Simulation summary

ZrO2:(Ba,Ta) in the polar Pca2₁ phase, on 6.25% and 12.5% of cation sites respectively, 0 GPa, one Zr26Ta4Ba2O64 quasirandom supercell, lowest of the unconstrained ferroelectric switching paths found, 32 formula units
functional: r²SCAN+rVV10
remark: not checked against measurements
switching barrier: 8.2 meV per formula unit

a 5-atom Cu cluster on bare Si(100), with buckled dimers (p(2×2)), lowest form found, unreacted with the surface
functional: PBEsol
remark: the same calculation in r2SCAN+rVV10 missed its lab check; may include a change of the surface itself; an atom lies within the surface; includes the cost of raising sunken adatoms to the surface; the intact adatom is only metastable; rests on an intact structure that is metastable against reacting with the surface
binding energy per atom against isolated adatoms (positive if bound): -0.19 eV
energy to detach one atom as an isolated adatom: -0.04 eV

diamond-cubic germanium, substitutional Cu impurity, at the measured lattice, charge 0, spin 1/2, about Cs symmetry, nucleus: Ge with 4 Ge at 2.45 to 2.46 Å, 3.99 Å from the atom with the most spin, mean of 2 alike
functional: DD-PBE0 on HSE06 geometries
remark: probably depends on the cell's size; sensitive to the k-mesh; rough, as it's sensitive to the k-mesh; the isotropic part lacks core polarization
isotropic ⁷³Ge hyperfine coupling a: -4.57 MHz
axial ⁷³Ge hyperfine coupling b (A∥ = a + 2b): -2.13 MHz

monoclinic HfO2(-111) fluorinated to 18.3 F atoms/nm², Cl atom (bonded to Ti; one of 3 alike) of intact adsorbed TiCl4, surface concentration Γ = 0.76 nm⁻²
functional: PBEsol ΔSCF on r²SCAN+rVV10 geometries
remark: not checked against measurements; the surface is metastable, as it has a lower form; partly dissociated, with a bond stretched by over 18%; a bond of the surface opens
core-level Cl 2p3/2 binding-energy shift (relative to Cl bonded to Ti in gaseous TiCl4): -1.07 eV

monoclinic ZrO2 (P21/c), Sr on Zr's site, net spin 1 μB at charge +1 and 0 μB at charge 0
functional: r²SCAN
remark: the same atoms are lower as another defect; such energies were too low in their lab check
vertical emission energy if radiative (electron capture at charge +1): 2.82 eV

cubic boron nitride, Mg–Si complex (Mg_{B}–Si_{B}), spin-1/2 center with charge +1, near-Cs symmetry
functional: DD-PBE0 on HSE06 geometries
net spin on all the B atoms: -0.01 electrons
net spin on all the Mg atoms: 0.03 electrons
net spin on all the N atoms: 0.98 electrons
net spin on all the Si atoms: 0.00 electrons

alpha-quartz silicon(IV) oxide (P3_221, trigonal), As–C complex (As_{Si}–C_{O}), total magnetic moment 0 μB for q = -1 and 1 μB for q = -2, metastable configuration at q = -1
functional: r²SCAN + one-dimensional multiphonon theory with HSE06 coupling
remark: it has rearranged away from the named sites; one charge is never the lowest (negative U); the pair isn't bound at some charges; the carrier changes its orbital on the way; from an extrapolated curve; the repulsion is overstated; such values missed their lab check badly, and real capture can be far faster
direct multiphonon capture cross-section at 300 K (electron capture at charge -1): 1.4e-24 cm²

amorphous In-Ga-Zn-O (In:Ga:Zn = 2:1:3), O atom (bonded to 1 In, 1 Ga and 2 Zn; 3.38 Å from the defect) at interstitial H (charge +1; as a hydroxyl; nearest metals In at 2.4 Å, Zn at 2.4 Å, Zn at 2.5 Å, Zn at 2.6 Å and Zn at 2.7 Å)
functional: LAK on r²SCAN geometries
remark: such values missed their lab check; a learned potential made the glass
quadrupole coupling C_Q of ¹⁷O: -2.12 MHz